Computed values

Formula & Method & Remark & Result \\
\hline
a-SiBO$_{x}$ (Si:B = 91:9) & r2SCAN with HSE06's shift & a learned potential made the glass & theoretical Tauc-plot optical bandgap 8.31 eV; index of refraction at 633 nm 1.464 \\
a-Al-Si-O-N (cation ratio Al:Si = 64:36, N/(N+O) = 0.16) & r2SCAN with HSE06's shift & a learned potential made the glass & theoretical Tauc-plot optical bandgap 5.68 eV; index of refraction at 633 nm 1.692 \\
a-Si-B-Zr-O-N (cation ratio Si:B:Zr = 58:28:14, N/(N+O) = 0.07) & r2SCAN with HSE06's shift & a learned potential made the glass & theoretical Tauc-plot optical bandgap 5.51 eV; index of refraction at 633 nm 1.597 \\
amorphous As21Ge21Se30S28 & r2SCAN with HSE06's shift & a learned potential made the glass; this method failed a lab check: Tauc gap, between like materials & theoretical Tauc-plot optical bandgap 1.89 eV \\
amorphous La63Y37 oxide & r2SCAN with HSE06's shift & a learned potential made the glass & theoretical Tauc-plot optical bandgap 5.01 eV; index of refraction at 633 nm 2.039 \\
a-TiTaNbTeO$_{x}$ (Ti:Ta:Nb:Te = 48:25:7:20) & r2SCAN with HSE06's shift & a learned potential made the glass & theoretical Tauc-plot optical bandgap 3.90 eV; index of refraction at 633 nm 2.275 \\
amorphous Sb33Ge11Te31S25 & r2SCAN with HSE06's shift & a learned potential made the glass; this method failed a lab check: Tauc gap, between like materials & theoretical Tauc-plot optical bandgap 0.813 eV \\
a-ZrHfYO$_{x}$ (Zr:Hf:Y = 53:27:20) & r2SCAN with HSE06's shift & a learned potential made the glass & theoretical Tauc-plot optical bandgap 5.25 eV; index of refraction at 633 nm 2.127 \\
amorphous Ta41Y34Hf25 oxide & r2SCAN with HSE06's shift & a learned potential made the glass & theoretical Tauc-plot optical bandgap 4.94 eV; index of refraction at 633 nm 2.072 \\
a-In–Ge–Te–Se (6 at.% In, 9 at.% Ge, 19 at.% Te and 66 at.% Se) & r2SCAN with HSE06's shift & a learned potential made the glass; this method failed a lab check: Tauc gap, between like materials & theoretical Tauc-plot optical bandgap 1.14 eV \\
a-Ge–Se–S (49 at.% Ge, 30 at.% Se and 21 at.% S) & r2SCAN with HSE06's shift & a learned potential made the glass; this method failed a lab check: Tauc gap, between like materials & theoretical Tauc-plot optical bandgap 0.901 eV \\
a-AlSiCaO$_{x}$ (Al:Si:Ca = 69:23:8) & r2SCAN with HSE06's shift & a learned potential made the glass & theoretical Tauc-plot optical bandgap 5.97 eV; index of refraction at 633 nm 1.629 \\
a-SiMgO$_{x}$ (Si:Mg = 65:35) & r2SCAN with HSE06's shift & a learned potential made the glass & theoretical Tauc-plot optical bandgap 6.26 eV; index of refraction at 633 nm 1.557 \\
a-Al-Sr-O-N (cation ratio Al:Sr = 64:36, N/(N+O) = 0.21) & r2SCAN with HSE06's shift & a learned potential made the glass & theoretical Tauc-plot optical bandgap 4.10 eV; index of refraction at 633 nm 1.792 \\
a-AlHfO$_{x}$ (Al:Hf = 75:25) & r2SCAN with HSE06's shift & a learned potential made the glass & theoretical Tauc-plot optical bandgap 5.89 eV; index of refraction at 633 nm 1.791 \\
a-AsTe (atomic ratio As:Te = 40:60) & r2SCAN with HSE06's shift & a learned potential made the glass; this method failed a lab check: Tauc gap, between like materials & theoretical Tauc-plot optical bandgap 0.762 eV \\
a-NbAlHfO$_{x}$ (Nb:Al:Hf = 36:34:30) & r2SCAN with HSE06's shift & a learned potential made the glass & theoretical Tauc-plot optical bandgap 4.43 eV; index of refraction at 633 nm 2.014 \\
a-Ge–As–Te–Se (22 at.% Ge, 13 at.% As, 6 at.% Te and 59 at.% Se) & r2SCAN with HSE06's shift & a learned potential made the glass; this method failed a lab check: Tauc gap, between like materials & theoretical Tauc-plot optical bandgap 1.47 eV \\
a-HfAlYO$_{x}$ (Hf:Al:Y = 71:24:5) & r2SCAN with HSE06's shift & a learned potential made the glass & theoretical Tauc-plot optical bandgap 5.65 eV; index of refraction at 633 nm 2.022 \\
a-Si-Al-B-O-N (cation ratio Si:Al:B = 68:26:6, N/(N+O) = 0.45) & r2SCAN with HSE06's shift & a learned potential made the glass & theoretical Tauc-plot optical bandgap 5.26 eV; index of refraction at 633 nm 1.755 \\
a-HfTiScO$_{x}$ (Hf:Ti:Sc = 73:19:8) & r2SCAN with HSE06's shift & a learned potential made the glass & theoretical Tauc-plot optical bandgap 4.39 eV; index of refraction at 633 nm 2.153 \\
amorphous Ti35La32Zr18Si15 oxide & r2SCAN with HSE06's shift & a learned potential made the glass & theoretical Tauc-plot optical bandgap 4.58 eV; index of refraction at 633 nm 2.085 \\
a-SiLiZnO$_{x}$ (Si:Li:Zn = 73:22:5) & r2SCAN with HSE06's shift & a learned potential made the glass & theoretical Tauc-plot optical bandgap 5.96 eV; index of refraction at 633 nm 1.502 \\
a-Ge–Sb–S (17 at.% Ge, 33 at.% Sb and 50 at.% S) & r2SCAN with HSE06's shift & a learned potential made the glass; this method failed a lab check: Tauc gap, between like materials & theoretical Tauc-plot optical bandgap 0.973 eV \\